Calculated properties

With r2SCAN+rVV10 with HSE06 band edges, we obtain for Cl on S's site in stibnite Sb2S3 in Pnma (on the 4c site with 3 Sb neighbours at a mean 2.75 Å, with the pure elements as reservoirs) (remark: not checked against measurements) a formation energy with Fermi level in mid gap of -0.94 eV and a most stable charge with Fermi level in mid gap of 1 e.
With DFT (r2SCAN), we obtain for B at the Σ5 (001) twist grain boundary in bcc W (interstitial, 1.0 solute atoms per nm²) a shortest B-W distance of 2.23 Å, a Bader charge of the B solute of -1.20 e and an expansion normal to the boundary, relative to the clean one of 0.04 Å.